First-principles data

Crystal, Space group, System, Theory, Remark, Result
Co, P63/mmc, "under a constant hydrostatic pressure of 8 GPa, in tension along [0001], other stresses relaxed, stress and strain counted from the hydrostatic state", RPBE, not checked against measurements; in PBEsol an instability sets in before the peak, ideal tensile strength (first maximum of the true stress) 40.1 GPa; engineering tensile strain at peak stress 30 %
interstitial H near the interface of Si3N4 on the polar faces of Al0.25Ga0.75N, -, "within amorphous Si3N4, 0.1 Å from interface 2, where it meets the (000-1) nitrogen face of Al0.25Ga0.75N, attached to 1 N at charge +1 versus 1 Si at charge -1", HSE, "one site in one model; a metastable level; the H stays a proton, with its electrons on the stack's own atoms; this method missed its lab check; includes rebonding", "trap energy E_T − E_v in Al0.25Ga0.75N band-edge reference, vertical transition 0 → +1 2.09 eV; ionic relaxation energy in charge state +1 after a vertical transition from charge state 0 1.60 eV; mass-weighted displacement ΔQ between charge states +1 and 0 3.8 amu^½ Å"
"Mo/o-HfO2/Mo stack in short circuit ((001)-oriented Pca2_1 film, (110)-oriented metal)", -, "8 cation planes thick, bcc Mo strained to fit the film, abrupt single-domain model, polarization counted from cubic fluorite, with 1/2 N added for each outermost cation at its top interface, at the bottom electrode", PBEsol on r2SCAN+rVV10 geometries, the same calculation in r2SCAN+rVV10 missed its lab check; includes any change in the interface's bonding, Δφ_Bn on switching P from pointing toward the electrode to pointing away from it -0.46 eV
hydroxylated (0001)-oriented α-Al2O3 slab with 5.1 singly coordinated and 5.1 bridging OH groups per nm², -, "surface O atom (bonded to 3 Al; accepting an H bond from O; 2.4 Å below the adsorbate-free surface's top heavy atom) beside reacted SiMe3Cl (split into C3H9Si (on O) and Cl (on Al)), adsorbed at an areal density of 0.73/nm²", HSE06 ΔSCF on r2SCAN+rVV10 geometries, "its lab check passed, but had no case like this; other products may be lower", "O 1s BE (vs. E_vac of the adsorbate-free surface, one-point calibration to experiment) 536.33 eV; oxygen 1s core-electron binding energy shift (ΔCEBE) from the same level in the substrate -0.15 eV"
the reaction Rh(CH2CHCHCH2)(Cp)* → Rh(Cp)* + CH2CHCHCH2* on Rh(211) precovered with 1.7 (Cp) per nm², -, 1.78 nm² cell, harmonic transition-state theory on r2SCAN+rVV10//rev-vdW-DF2, "the same calculation in rev-vdW-DF2 missed its lab check on clean surfaces' barriers; the layer rearranges into a higher form than its reference, and a lower one may exist; the search may have missed a lower arrangement of the layer; the slab's lower magnetic state isn't used; may be too fast, as any rise to the separated fragments isn't counted", "log10 of the forward rate constant in s⁻¹ at 200 °C 9.2; log10 of the forward rate constant in s⁻¹ at 300 °C 9.9; log10 of the forward rate constant in s⁻¹ at 400 °C 10.3; log10 of the probability of reaction per impinging gas molecule at 300 °C, provided the layer does not block it 0.0"
glassy CaMgSi2O6, -, "reaction Mg-O + HF → Mg-F + H-O of one molecule with one Mg-O bond, at one 2 Å bond picked for a low transition state, with the attacked Mg bonded to 5 O, and the leaving O to 1 Si, 2 Mg and 1 Ca at angles of 93°, 113° and 118° to the bond, in the product", r2SCAN+rVV10, a learned potential made the glass; other bonds change too; the molecule splits at another bond first; the attacked bond doesn't fully break, distance of the departing oxygen atom from the attacked magnesium atom 2.15 Å; interatomic distance from the attacked Mg center to the F of the reacting molecule 1.91 Å; d(F_molecule–H_transferred) 2.87 Å; distance d(O–H) between the leaving and transferred atoms 1.01 Å
4H-SiC, -, "(P_Si + V_Si) complex, 4H polytype, charge -3, Cs symmetry, local vibrational mode: the highest of 3 found about its light atoms, mainly a stretch of C-P", RPBE at r2SCAN's lattice, "the defect has a further local mode, which wasn't calculated", vibrational frequency in the harmonic approximation 1018 1/cm
reaction Ni(CH2CHCH2)(Cp)* → Ni(Cp)* + CH2CHCH2* on Al/Ni-terminated NiAl(110) precovered with 4.3 C2H5 per nm², -, periodic surface cell of 0.94 square nanometres, r2SCAN+rVV10//rev-vdW-DF2, "the same calculation in rev-vdW-DF2 missed its lab check on clean surfaces' barriers; the layer rearranges into a higher form than its reference, and a lower one may exist; DFT didn't follow the whole path; the clean surface's value is doubtful; it binds differently on the clean surface", "change in transition-state energy from the clean surface, with both energies relative to the gas 0.51 eV"
"Si(110), with one H on each top Si atom", -, "etch step (*Si)(*SiH)SiI2 → the surface without it + SiI2(g) (SiI2 leaving; once the site has reacted with 1 HI), 1.25 nm² cell", transition-state theory on rev-vdW-DF2//r2SCAN+rVV10, r2SCAN+rVV10 missed its lab check on barriers; its electronic state is in doubt, log10(k/s⁻¹) for barrier crossing at 25 °C -4.7; log10(k/s⁻¹) for barrier crossing at 250 °C 3.3; log10(k/s⁻¹) for barrier crossing at 600 °C 7.6
gas-phase ion-pair formation e⁻ + NMe2Pr → nPr⁻ + NMe2⁺ (rearranged) + e⁻, -, "parent molecule: N,N-dimethylpropylamine", CCSD(T)//ωB97X-D3(BJ), not checked against measurements, thermochemical threshold E_th(0 K) 9.09 eV
"(0001) face of wurtzite-structure ZnO after hydroxylation, carrying 5.6 OH bridges per nm²", -, "O atom (bonded to C; 4.7 Å above the adsorbate-free surface's top heavy atom) of intact adsorbed Mo(CO)6, adsorbed at an areal density of 0.92/nm²", r2SCAN ΔSCF on r2SCAN+rVV10 geometries, "its lab check passed, but had no case like this; the slab has an unscreened polarization field; the slab's own field lowers the top's lines by roughly 0.2 eV against the substrate's; a bond of the surface opens", "O 1s BE (vs. E_vac of the adsorbate-free surface, one-point calibration to experiment) 535.78 eV; oxygen 1s core-electron binding energy shift (ΔCEBE) from the same level in the substrate 2.50 eV; ΔBE_initial(O 1s) vs. substrate peak 1.80 eV"
amorphous Si3N4 with 4.3 NH2 and 4.3 NH per nm², -, "etch step (*N)3Si(NH2) + HF(g) + HF(g) → (*N)3SiF + HF(g) + NH3(g) (HF replacing NH2, with a second HF as the proton's relay), initial Si site coordination: 4 N at 1.73/1.73/1.79/1.79 Å, A_cell = 1.16 nm²", rev-vdW-DF2//r2SCAN+rVV10, "not checked against measurements; its edge-sharing tetrahedra may be unusually reactive; one patch of a glass that a learned potential made; one site of one small amorphous model; the surface is metastable, as it has a lower form", "energy change of reaction, separated reactants to products after desorption -1.02 eV; ΔE from separated reactants to adsorbed products, prior to desorption -1.90 eV; co-desorption energy of the two gaseous products 0.88 eV"